Calculated properties

At the DFT (r2SCAN) level, As diffusing interstitially in bixbyite Y₂O₃ (-1 charge state) shows a ΔEm for 3D migration of 1.16 eV.

According to DFT (r2SCAN), migration of the Y_Sc–v_Sc pair in bixbyite Sc₂O₃ (-3 charge state) has an Em along [1 1 1̄] of 2.66 eV, a highest transition state energy for dopant hopping of 2.58 eV and a three-dimensional diffusion barrier (upper limit) of 2.76 eV.

At the hybrid DFT (HSE06) level, migration of the Fe_Ga–v_Ga pair in wurtzite GaN (-3 charge state, unpaired electrons: 5) shows a migration barrier within the (0 0 1) plane of 2.16 eV and a highest transition state energy for dopant hopping of 1.44 eV.

According to RPA+ on r2SCAN's orbitals, Te migration by the vacancy mechanism in GaAs (zinc-blende, on As's site, paired with a vacancy of As, charge -2) (remark: this method missed its lab check) has a ΔEm for three-dimensional migration of 3.13 eV.

At the DFT (r2SCAN) level, Pd diffusing interstitially in 4H-SiC (neutral) (remark: this method missed its lab check) shows a migration energy within the (0 0 1) plane of 0.80 eV.

At the hybrid DFT (HSE06) level, migration of the Sn_Ge–v_Ge pair in rutile GeO₂ (-4 charge state) shows an Em along [0 0 1] of 2.97 eV and a highest transition state energy for dopant hopping of 2.97 eV.

According to hybrid DFT (HSE06), migration of the Ga_In–v_In pair in bixbyite In₂O₃ (-3 charge state) has a ΔEm for 3D migration of 1.85 eV and a highest transition state energy for dopant hopping of 1.49 eV.

According to hybrid DFT (HSE06), Hf diffusing interstitially in zincblende AlAs (+1 charge state, unpaired electrons: 3) (remark: If the spin changes on the way, to 1 unpaired electrons, the barrier in r2SCAN could be as low as 1.39 eV) has a ΔEm for 3D migration of 2.08 eV.

According to DFT (r2SCAN), Cr migration by the interstitial mechanism in SrTiO3 in I4/mcm (tetragonal, charge +2, unpaired electrons: 4) (remark: The search reached its limit of time before it had tried every likely hop, so a lower path is likelier than usual; The lowest form's or the saddle's largest moves, in the smaller cell and then in HSE06, add up to over 0.8 Å, so HSE06's value is less sure) has a ΔEm for 3D migration of 1.55 eV.

At the CCSD(T) embedded in RPA+ level, K migration by the interstitial mechanism in Si3N4 (β-phase, charge +1) (remark: this method missed its lab check) shows an Em along [0 0 1] of 0.10 eV.

According to DFT (r2SCAN), Ge diffusing interstitially in zincblende CdTe (+2 charge state) has a ΔEm for 3D migration of 0.91 eV.

According to DFT (r2SCAN), Cu diffusing interstitially in monoclinic HfO₂ (+2 charge state, unpaired electrons: 1) has a ΔEm for 3D migration of 3.16 eV.

According to hybrid DFT (HSE06), V migration by the interstitial mechanism in C (diamond-cubic, charge +1) has a ΔEm for three-dimensional migration of 2.99 eV.

At the DFT (r2SCAN) level, Cl migration by the vacancy mechanism in SnO2 in P42/mnm (rutile, on O's site, paired with a vacancy of O, charge +3) shows a ΔEm for 3D migration of 1.84 eV and a highest transition state energy for dopant hopping of 1.35 eV.

According to DFT (r2SCAN), Hf diffusing interstitially in wurtzite AlN (+2 charge state) (remark: this method missed its lab check) has a migration energy within the (0 0 1) plane of 2.44 eV.

At the r2SCAN on a learned potential's paths level, O migration by the vacancy mechanism in cubic antiperovskite Ca3GeO in Pm-3m (charge: -2, path: the easiest) shows an activation barrier for hopping of 3.98 eV.

At the DFT (r2SCAN) level, Si migration by the interstitial mechanism in La2O3 in P-3m1 (hexagonal, charge +4) (remark: The lowest form's or the saddle's largest moves, in the smaller cell and then in HSE06, add up to over 0.8 Å, so HSE06's value is less sure) shows a migration barrier within the (0 0 1) plane of 2.35 eV and a three-dimensional diffusion barrier (upper limit) of 3.14 eV.

At the hybrid DFT (HSE06) level, Ag diffusing interstitially in ordered ferroelectric HfZrO₄ (+1 charge state) shows an Em along [1 0 0] of 1.22 eV.

According to r2SCAN+rVV10 on a learned potential's paths, S diffusing interstitially in S6 Ta1 Zr2 in C2/m, #12 (path: the easiest) has an activation barrier for hopping of 0.68 eV.

According to DFT (r2SCAN), C diffusing interstitially in fcc Pt has a ΔEm for 3D migration of 1.17 eV.

At the RPA+ on r2SCAN's orbitals level, In diffusing interstitially in zincblende BN (+1 charge state) (remark: this method missed its lab check) shows a ΔEm for three-dimensional migration of 6.63 eV.

At the HSE06 on a learned potential's paths level, migration of the Cu vacancy in chalcopyrite CuAlSe₂ (ion charge: 1, path: the easiest) shows an activation barrier for hopping of 0.79 eV.

At the DFT (r2SCAN) level, Si diffusing interstitially in bulk 2H-MoS₂ (neutral) (remark: this method missed its lab check) shows a migration energy within the (0 0 1) plane of 0.81 eV.

At the r2SCAN on a learned potential's paths level, B diffusing interstitially in B8 Ru6 Ta7 in P6/m, #175 (path: the easiest) shows an activation barrier for hopping of 0.48 eV.